Calculated properties

| compound | space group | system | functional | remark | result |
|---|---|---|---|---|---|
| pristine (001) facet of C54-type TiSi₂ | - | Ta atom (in C8H24N4Ta; bonded to 4 N, and to 2 Si of the surface) of reacted Ta(NMe2)5 (split into C8H24N4Ta (on Si and Ti) and C2H6N (on Ti)), coverage 0.64 per nm² | r²SCAN on r²SCAN+rVV10 geometries | the thin slab distorts; the surface is metastable, as it has a lower form; other products may be lower | ground-state Bader charge of Ta 1.98 e; Bader charge on Ta in the core-hole state, including the charge of the hole 1.44 e; Bader electrons gained by the adsorbate upon core-hole creation (overestimates the charge transfer) 1.26 |
| NiAl | Pm-3m | Ta on Al's site at the antiphase boundary on (110), with a shift of 1/2[1-11], after sliding sideways from the ideal structure | r²SCAN | - | Bader charge of Ta at the site nearest the fault plane 0.94 e; nearest-neighbor distance of Ta on the site nearest the fault plane 2.483 Å; QTAIM charge of Ta at a site remote from the fault 1.14 e; shortest bond length of Ta in the bulk-like region away from the fault 2.502 Å; relaxation volume Ω_rel in the bulk-like region distant from the fault 6.9 Å^3 |
| ZrN | Fm-3m, no. 225 | Ta dopant on a Zr site (Ta(Zr)) | r²SCAN | - | QTAIM atomic charge q(Ta) 1.96 e; Ta magnetic moment 0.0 μ_B; defect relaxation volume -3.4 Å^3; nearest Ta–N separation 2.25 Å |
| distorted cubic TaN(100) without adsorbates | - | surface Ta atom (bonded to 5 N, and to N of the adsorbate; 0.6 Å below the adsorbate-free surface's top heavy atom; one of 2 alike) beside intact adsorbed SiMe2(NMe2)2, coverage 0.65 per nm² | r²SCAN on r²SCAN+rVV10 geometries | the thin slab distorts; the surface is metastable, as it has a lower form; partly dissociated, with a bond stretched by over 18% | ground-state Bader charge of Ta 1.85 e; Bader charge on Ta in the core-hole state, including the charge of the hole 1.33 e; range of initial-state Ta 4f7/2 core-level shifts among like atoms (max − min) 0.05 eV |